DFT results

HSE06 on r2SCAN+rVV10 geometries gives nitrogen-deficient layered hexagonal Al0.75Sc0.25N (no buckling allowed) with Mg at a cation fraction of 12.5% compensated by vacancies at 4.17% of the nitrogen positions (zero stress, one Al30Sc12Mg6N46 special quasirandom structure (SQS)) (remark: not checked against measurements) a total energy relative to the wurtzite structure of 45.9 meV per formula unit. r2SCAN predicts that AlN in the NaCl (B1) structure containing 33.3% scandium on the metal sites (zero stress, one Al32Sc16N48 special quasirandom structure (SQS)) (remark: the same calculation in r2SCAN+rVV10 missed its lab check) has a total energy relative to the wurtzite structure of 89.1 meV per formula unit.